Simulation summary

SnGe3SSe3 in Pmm2 was studied in DFT (PBEsol), where its volume equals 22.4 Å³/atom.
bayerite H3AlO3 in No. 14 (-2% (100) biaxial strain) was studied in PBE+D3(BJ), where its volume equals 6.9 Å³/atom.
Within SevenNet-0 (machine-learned potential), Cu2Co3 in No. 164 is found to have a volume of 12.7 Å³/atom.
Within DFT (LDA), Si5C4Ge in No. 44 is found to have a volume of 11.6 Å³/atom.